First-principles data

Formula & Functional & Mass per unit volume [g cm⁻³] & Energy relative to competing phases [meV per atom] & Cohesive energy [eV atom⁻¹] & experimental value \\
\hline
tetragonal spinel Mn$_{3}$O$_{4}$ & r2SCAN & 4.88 & -55 & 5.09 & density = 4.8 g/cm³ (hausmannite, artificial oxide, specific gravity), cohesive energy = 3226.6 kJ/mol (enthalpy of atomisation at 298 K) \\